First-principles data

LDA gives a neutral S vacancy defect (3-fold site) in monoclinic Cd₅PbS₂Se₄ (Cm) (36-site supercell, all Δμ = 0 relative to the elemental phases) (remark: doubtful: it includes the strain energy of another functional's geometry) a formation energy of 3.06 eV.